Calculated properties

[revPBE] ZrNbTi2O8 in #21 (remark: doubtful): density of states within about 0.4 eV of the Fermi energy = 0.353 states/eV per atom, spin polarization around the Fermi energy = 34.76 %